First-principles data

We ran r2SCAN+rVV10 on the etch step (*Ge)2(*SiCl)SiCl + Cl(g) → (*Ge)2SiCl2 + *SiCl• (Cl• breaking the Si-Si dimer bond; Ge in place of two of the site's Si neighbours) on Cl-terminated Si(100)-(2×1), one Cl per dimer atom (surface unit cell of 1.18 nm²) (remark: this method missed its lab check on barriers; a structure isn't fully relaxed; its electronic state is in doubt; other bonds change too; semilocal DFT tends to lower or remove radicals' barriers; the etchant has already bound at the start; the path was followed in a higher electronic state; the saddle may be that of another motion) and found that its E_act relative to an intermediate state is 0.37 eV and its overall barrier (largest rise from any state to a later one) is 0.37 eV. We ran HSE06-D3(BJ)//r2SCAN+rVV10 with a CCSD(T) cluster correction on the etch step (*O)2Si(OH)2 + H2O(g) + NH3(g) → (*O)Si(OH)3 + *OH + NH3(g) (H2O breaking the Si-O back bond, with NH3 as the proton's relay; once the site has reacted with 1 H2O) on amorphous SiO2 with 4.1 OH per nm² (at the Si that starts bonded to O at 1.61, O at 1.63, O at 1.63 and O at 1.63 Å, whose 1.63 Å bond breaks, 1.45 nm² cell) (remark: r2SCAN+rVV10 missed its lab check on barriers; a higher saddle may lie on the way; one patch of a glass that a learned potential made; one site of one small amorphous model; the surface is metastable, as it has a lower form) and found that its activation energy from the adsorbed state is 1.30 eV, its ΔE‡ measured from the separated reactants is -0.22 eV, its backward barrier from a reaction intermediate is 0.50 eV and its overall barrier height (greatest energy of any state above any preceding one, desorption steps included) is 1.39 eV.